compound	space group	functional	temperature coefficient of resistance (TCR) at room temperature [% per K]	electrical resistivity at 77 K [micro-ohm cm]	8 nm wire resistivity at room temperature along the best of three axes [micro-ohm cm]	current-weighted carrier mean free path ℓ (300 K) [nm]	transport relaxation time τ$_{tr}$ (Drude model, 300 K) [fs]	Wiedemann–Franz electronic thermal conductivity at room temperature [W/mK]
Zn$_{2}$Ni$_{7}$Ca$_{3}$	R$\bar{3}$m	r2SCAN meta-GGA	0.36	5.1	48	5.8	19	21
Ga$_{3}$Rh	Cmcm	r2SCAN meta-GGA	0.35	6.4	45	5.1	7.3	22
AgRuMg$_{4}$La$_{2}$	Amm2	r2SCAN meta-GGA	0.35	11	51	4.0	8.9	13
W$_{3}$Ti	P4/mmm	PBEsol+SOC	0.38	1.2	17	8.1	11	76
SrAuIn2Ge	I4mm	r2SCAN meta-GGA	0.34	3.8	31	14	14	41
blue gold (In$_{2}$Au)	-	r2SCAN meta-GGA	0.34	1.7	20	15	11	94
CuAl	C2/m	r2SCAN meta-GGA	0.38	0.99	17	19	17	110
In$_{8}$Mg$_{3}$La$_{3}$	Immm	r2SCAN meta-GGA	0.35	9.6	58	7.0	12	16
mitrofanovite Pt$_{3}$Te$_{4}$	-	r2SCAN meta-GGA	0.35	3.7	32	12	15	39
Ti2CdC	P63/mmc	r2SCAN meta-GGA	0.40	2.1	20	9.5	17	45
monoclinic Nb$_{6}$C$_{5}$	-	r2SCAN meta-GGA	0.45	2.9	44	5.6	10	21
Pr3Zn11	Immm	r2SCAN meta-GGA	0.35	14	60	3.9	6.7	11
ThCr2Si2-type Co$_{2}$ScSi$_{2}$	-	r2SCAN meta-GGA	0.40	1.4	19	11	21	53
B1 NbC	-	r2SCAN meta-GGA	0.40	3.0	28	3.2	3.6	31
In$_{8}$Ag$_{4}$Sr	I4/mmm	r2SCAN meta-GGA	0.34	5.4	39	7.5	7.4	31
ε-HfH$_{2}$	-	PBEsol+SOC	0.39	2.8	38	17	27	50